## Cd3HgSe4 in Pmc21, (010) surface, 14.9 Å film
DFT-HSE06 results
surface formation energy: 0.2 J/m^2